DFT results

At the optB88-vdW//rev-vdW-DF2 level, the splitting of surface-bound SiH into hydrogen and silicon adatoms on the (110) face of molybdenum precovered with 10.7 fluorine atoms per square nanometer (1.12 nm² cell) (remark: the same calculation in rev-vdW-DF2 missed its lab check on clean surfaces' barriers; the layer rearranges into a higher form than its reference, and a lower one may exist; the layer has a lower arrangement that the search missed; the saddle is mainly another motion than the bond's breaking) shows an E<sub>a</sub> from the adsorbed reactant of 0.30 eV and a reverse barrier referenced to the products adsorbed separately of 0.42 eV. According to r²SCAN+rVV10//rev-vdW-DF2, the decomposition of surface-bound SiHF<sub>2</sub> to surface-bound SiHF and fluorine adatom on Ru(0001) (remark: the same calculation in rev-vdW-DF2 missed its lab check; further bonds break past the saddle) has an E<sub>a</sub> from the adsorbed reactant of 1.14 eV.